Computed values

OFR2 run on tetragonal intermetallic Pt2Cu3 in P42/m, Au_Pt, substituted fraction x = 1/12 (remark: doubtful: it includes the strain energy of another functional's geometry) finished: substitutional energy = 0.1 eV
PET-OMat-S (machine-learned potential) run on Cu3Au-type VPt3, Na_Pt, substituted fraction x = 1/24 finished: substitutional energy = 1.8 eV
r2SCAN run on cubic palladium diselenide, Hf_Pd, substituted fraction x = 1/8 finished: substitutional energy = -1.7 eV
r2SCAN run on tetragonal intermetallic Ti2Ga in I4/mmm, Sn_Ga, substituted fraction x = 1/9 finished: substitutional energy = 0.4 eV
PBEsol run on InN in F-43m, Rh substituting for In, 1 in 16 finished: substitutional energy = 3.1 eV
PET-MAD-S 1.6 (machine-learned potential) run on cubic chromium gallium germanide (Cr6GaGe) in Pm-3, Zn_Ga, substituted fraction x = 1/4 finished: substitutional energy = 0.7 eV
SG4 run on Ca4In2O in I41/amd, Mg substituting for Ca (13-fold site), 1 in 16 (remark: doubtful: it includes the strain energy of another functional's geometry) finished: substitutional energy = 0.7 eV
SCAN+rVV10 run on monoclinic bismuth indium selenide (BiIn3Se6) in P21/m, Hf_Bi, substituted fraction x = 1/4 (remark: doubtful: it includes the strain energy of another functional's geometry) finished: substitutional energy = -2.5 eV
GAM run on rhombohedral La1 S1 Se1 Y1 in R3m, Sc_Y, substituted fraction x = 1/7 (remark: doubtful: it includes the strain energy of another functional's geometry) finished: substitutional energy = 0.5 eV
AM05 run on tetragonal strontium cobalt ruthenium germanide (SrCoRuGe2) in I-4m2, Pt_Co, substituted fraction x = 1/5 (remark: doubtful: it includes the strain energy of another functional's geometry) finished: substitutional energy = -1.2 eV
r2SCAN+rVV10 run on cubic Cl1 Cu6 O8 Y1 in Fm-3m, Ni_Cu, substituted fraction x = 1/12 finished: substitutional energy = -0.6 eV
HSE06 run on Sc6IrTe2 in P31m, Sn substituting for Ir, 1 in 6 (remark: doubtful: it includes the strain energy of another functional's geometry) finished: substitutional energy = 1.0 eV
PET-MAD-S 1.6 (machine-learned potential) run on monoclinic intermetallic Zr6NbAu in C2/m, Ga_Au, substituted fraction x = 1/4 finished: substitutional energy = -0.2 eV
PBEsol run on tetragonal lanthanum niobate in I41/a, Ge_Nb, substituted fraction x = 1/8 finished: substitutional energy = 5.8 eV
PET-MAD-S 1.6 (machine-learned potential) run on rhombohedral magnesium rhodium germanide (Mg3Rh3Ge) in R-3m, In_Mg, substituted fraction x = 1/12 finished: substitutional energy = 0.1 eV
WC run on cubic intermetallic SrLaAuIn in F-43m, Ca_La, substituted fraction x = 1/8 (remark: doubtful: it includes the strain energy of another functional's geometry) finished: substitutional energy = 0.0 eV